Computed values

- anatase TiO2(001) ALD starting surface with 4.7 terminal hydroxyls (OH) per nm², reaction O-Ti(OiPr)3* + H2O → O-Ti(OH)(OiPr)2* + iPrOH (co-reactant's ligand exchange; following O-H* + Ti(OiPr)4 → O-Ti(OiPr)3* + iPrOH; the grafted Ti is bonded to one O and one OH of the surface), 1.28 nm² cell: HSE06-D3(BJ)//r2SCAN+rVV10 (remark: not checked against measurements; other bonds change too) reaction energy (from the separated reactants to the separated products) 0.37 eV, reaction energy (from the separated reactants to the adsorbed products, before desorption) -0.07 eV, desorption energy of the gaseous product 0.44 eV
- α-quartz SiO2 (P3221), F-H pair (F(i)–H(i)), net spin 1 μB at charge +1 and 0 μB at charge 0, in a metastable form at charge 0: r²SCAN (remark: one charge would lose its carrier to a band; such values missed their lab check) effective phonon energy (charge +1, along the +1/0 configuration coordinate) 34 meV, relaxation energy (charge 0, from the geometry of charge +1) 1.72 eV, Huang Rhys factor (charge 0, from the geometry of charge +1) 32, effective phonon energy (charge 0, along the +1/0 configuration coordinate) 47 meV, emission width at 0 K (electron capture at charge +1) 0.84 eV